Simulation summary

Compound; Space group; Functional; Result
K2Sc2Bi2Se; I4/mmm; r²SCAN+rVV10; "absolute value of the nuclear quadrupole coupling constant of scandium 20.9 MHz; highest ν_NQR(Sc) 4.13 MHz; zz component of the Bi electric-field-gradient tensor in its principal axis system -6.09 ×10²¹ V/m²; quadrupole asymmetry parameter for bismuth 0.00; absolute value of the nuclear quadrupole coupling constant of bismuth 62.1 MHz; highest ν_NQR(Bi) 10.4 MHz"
Co₂Ru₂Ir₅; P1̄; r2SCAN; "mean net atomic charge of Co from Bader analysis 0.45 e; mean net atomic charge of Ru from Bader analysis 0.20 e; mean net atomic charge of Ir from Bader analysis -0.26 e"
Ba2Mg2As2O; C2/m; r2SCAN; E_form -1.70 eV per atom
Zr12Co5Bi; Immm; r2SCAN; "Zr 4d PDOS at E_F (states/eV/Zr atom) 0.78; Co 3d PDOS at E_F (states/eV/Co atom) 0.39; Bi 6s PDOS at E_F (states/eV/Bi atom) 0.022; Bi 6p PDOS at E_F (states/eV/Bi atom) 0.16"
Na₄NiI₆F; Cm; r²SCAN+U+rVV10; E_form -1.16 eV per atom
Na₂PuSbS₄; P2/m; r2SCAN; "shortest Sb–S distance 2.77 Å; shortest Pu–S distance 2.80 Å; shortest Na–S distance 2.92 Å"
ScNiRhZn; F4̄3m; r2SCAN; volume per atom 14.1 A^3/atom
Cs₄IrH₆; R3̄c; HSE06; computed band gap with SOC 0.00 eV
tin(II) orthophosphate; C2/c; r2SCAN; E_form -1.97 eV per atom
AgHgF4; I4/mcm; r2SCAN; "conduction-band density-of-states effective mass 20 m0; CB effective density of states at room temperature 2.3e+21 cm⁻³; energy separation to the next conduction band of the same spin 0.00 eV; hole mass 23 m0; density of states effective mass of holes 22 m0; valence band effective density of states N_v at room temperature 2.6e+21 cm⁻³"
Tl₂U₂O₇; C2/m; r2SCAN; "computed min. direct gap 1.73 eV; computed band gap with SOC 1.27 eV"
RbMn(CO3)2; P-1; r²SCAN+U; E_form -1.81 eV per atom